{"compound": "CdTiO3", "space_group": "Pnma", "method": "r²SCAN with independent particles and HSE06's gap", "ion-clamped dielectric constant within the independent-particle approximation (IPA)": 5.59, "Abbe value": 16.9, "polarization-dependent absorption edge shift [eV]": 0.08, "optical absorption coefficient α at 589 nm [per μm]": 0.00}